Crystal  System  Functional  Remark  Ir 4f7/2 core-level binding energy relative to E_F (calibrated against one experimental peak) [eV]  Ir 4f7/2 CLS relative to the substrate component [eV]
clean Ir(111)  surface Ir atom (bonded to 9 Ir, and to C of the adsorbate; 0.1 Å above the adsorbate-free surface's top heavy atom) beside intact adsorbed pyridine, coverage 0.98 per nm²  PBEsol ΔSCF on r2SCAN+rVV10 geometries  its lab check passed, but had no case like this  60.44  -0.37